{"formula": "Al2O3 (amorphous, 7.2 surface OH per nm²)", "case": "surface Al atom (bonded to 5 O, and to Br of the adsorbate; 2.0 Å below the adsorbate-free surface's top heavy atom) beside intact adsorbed HfBr4, areal coverage of 0.90 per square nanometer", "xc": "PBEsol ΔSCF on r2SCAN+rVV10 geometries", "remark": "its lab check passed, but had no case like this; one small patch, and a learned potential made the glass; the surface is metastable, as it has a lower form; a bond of the surface opens", "Al 2p3/2 chemical shift referenced to the substrate's own Al 2p3/2 line [eV]": 0.46}